Simulation summary

crystal & system & functional & remark & C 1s binding energy (referenced to the vacuum level of the adsorbate-free surface, calibrated to one measured line) [eV] \\
\hline
bare (-111) surface of monoclinic HfO2 & C atom (in CH3S; bonded to 3 H and S) of reacted MeSH (split into CH3S (on Hf) and H (on O)), adsorbate coverage of 0.76 per nm² & PBEsol ΔSCF on r²SCAN+rVV10 geometries & its lab check passed, but had no case like this; other products may be lower & 290.12 \\
bare (-111) surface of monoclinic ZrO2 & C atom (bonded to O, and to Zr of the surface) of intact adsorbed CO, adsorbate coverage of 0.75 per nm² & HSE06 ΔSCF on r²SCAN+rVV10 geometries & its lab check passed, but had no case like this; less sure, as electrons probably drifted into a level that the hole pulls down & 294.51 \\
SiO2(0001) (α-quartz, 9.7 geminal silanols/nm²) & C atom (in C4H12N, which has no bond to the surface; bonded to 3 H and C; one of 2 alike) of reacted HNEt2 (turned into C4H12N (with H from the slab, with no bond to the surface)), adsorbate coverage of 0.70 per nm² & PBEsol ΔSCF on r²SCAN+rVV10 geometries & its lab check passed, but had no case like this; other products may be lower & 290.97 \\
hydroxylated α-Al2O3(0001) substrate with 5.1 × 10¹⁴ terminal and 5.1 × 10¹⁴ bridging OH groups per cm² & C atom (bonded to 3 H and C) of intact adsorbed acetic acid, adsorbate coverage of 0.73 per nm² & PBEsol ΔSCF on r²SCAN+rVV10 geometries & a bond of the surface opens & 291.56 \\